{"formula": "Ag3Sn", "sg": "Pm-3m", "xc": "r2SCAN", "Ag–Ag nearest-neighbor distance [angstrom]": 2.99, "Ag–Sn nearest-neighbor distance [angstrom]": 2.99}